DFT results

Crystal & Symmetry & Case & Theory & Remark & Result \\
\hline
potassium lithium bismuth oxide KLi₆BiO₆ & R3̄m & neutral missing lithium atom (v_{Li}), 28 atoms/cell & DFT-PBEsol & - & net μ_spin per cell 0.926 μ_B; maximum local spin moment 0.113 μ_B \\
NiWO4 & P2/c & Ru substituting for Ni, 1 in 4 & DFT-HSE06 & not the ground state & energy of substitution 2.31 eV \\
4H-niobium(IV) selenide & P6̄m2 & - & r²SCAN+D3(BJ) & - & density of states within about 0.4 eV of the Fermi energy 0.709 states/eV per atom \\
scandium rhodium copper silicide ScRhCuSi₂ & I4̄m2 & neutral silicon-on-rhodium antisite (Si_{Rh}), 25 atoms/cell & vdW-DF-C09 & - & density of states within about 0.4 eV of the Fermi energy 0.463 states/eV per atom \\
PuOF & P4/nmm & (100) surface, 9.8 Å film & DFT-PBEsol & doubtful & E_vac − E_F 2.42 eV \\
Nb9Pd25Ge2 & C2 & far pair & optB88-vdW & - & density of states within about 0.4 eV of the Fermi energy 0.613 states/eV per atom \\
CoAuAgSn₂ intermetallic & P3m1 & - & DFT-PBEsol & - & theoretical bandgap energy 0.00 eV \\
Sc6MnGa5 & Immm & Mg substituting for Sc (next to 6 Ga, 2 Mn and 6 Sc), 1 in 12 & SG4 & - & density of states within about 0.4 eV of the Fermi energy 0.462 states/eV per atom \\
palladium chromium oxide PdCrO₄ & I4₁md & (110) surface plane, 8.9 Å thick film & DFT-HSE06 & doubtful & electron affinity χ 6.63 eV \\
weberite-type calcium pyroantimonate & - & antimony-site tin (Sn_{Sb}) (site 1 of 2), 1-in-8 replacement & DFT-r2SCAN & - & a 7.333 angstrom; b-axis lattice constant 10.27 angstrom; unit-cell edge length c 7.465 angstrom; average nearest-neighbor distance at the 6-coordinate dopant site 2.060 angstrom; atomic volume change ΔΩ/Ω_0 0.503 % \\
AgNi2GaF8 & Cmmm & (010) surface, 10.1 Å film & DFT-HSE06 & - & net spin moment 0.33 μB/atom \\
Au₂Ag₃Zn₆ intermetallic & - & (001) film, thickness t ≈ 10 Å (ordered-cell indices), Hg substitution at the outermost Au sites & DFT-r2SCAN & - & E_vac − E_F 4.43 eV \\